DFT results

Formula, Space group, System, Theory, Remark, Result
BaNi2P2, I4/mmm, -, DFT (PBE), -, density of states within about 0.2 eV of the Fermi level 0.737 states/eV per atom
Sn2S3Te, Ima2, "titanium replacing tin (next to 4 S and 2 Te), 1 in 8", DFT (PBE), doubtful, lattice constant b 10.92 Å
ScZnSi, P-6m2, "neutral zinc self-interstitial, 36-atom cell, from the pure elements", DFT (r2SCAN), doubtful, formation energy 1.9 eV
AuCuSn8(010) surface, C222, 11.6 Å film, DFT (PBEsol), -, computed band gap 0.0 eV
Pb3SnI8, P2/m, "sheet, 2 layers", DFT (LDA), -, computed smallest direct gap 2.090 eV
NiBr2, R-3m, "sheet, 3 layers", DFT (LDA), -, ionization energy 6.0 eV
FeNiB2(010) surface, Pmn2_1, 5.1 Å film, DFT (LDA), doubtful, surface energy 3.0 J/m²
TiCo, Pm-3m, "(110) surface, 6.2 Å film", DFT (PBEsol), -, work function 4.3 eV
Pd2GeSi, Pmn21, "(100) surface, 6.9 Å film", DFT (PBEsol), -, surface energy 1.5 J/m²
K4IrO4(100) surface, I4/m, 7.8 Å film, DFT (PBEsol), -, magnetic moment 0.3 μB per atom
ZnGa2S4, I-42m, "(101) surface, 4.7 Å film", DFT (r2SCAN), -, ionization energy 6.6 eV
AuCuSn2, Pnnm, -, DFT (PBEsol), -, formation energy -0.1 eV per atom
Sb4S3Te3, -, "chlorine replacing sulfur (5-fold site) in a sheet, 1 in 6", DFT (PBEsol), doubtful, work function 4.2 eV
FeMoAs2, Pmn2_1, -, DFT (PBE), -, volume 15 Å³ per atom
Lu3ScAu4Sn4, P-43m, -, r²SCAN+rVV10, -, volume 23 Å³ per atom
Mg2AgZn, Fm-3m, "neutral Mg-on-Ag antisite, 32-atom cell", DFT (PBE), -, density of states within about 0.4 eV of the Fermi level 0.305 states/eV per atom